optB86b-vdW gives Sc2VC2 [C2/c, monoclinic] (remark: doubtful: it includes the strain energy of another functional's geometry) a formation energy of -0.6 eV per atom. DFT-PBEsol gives TiVO4 [Pnc2, orthorhombic] a formation energy of -2.7 eV per atom.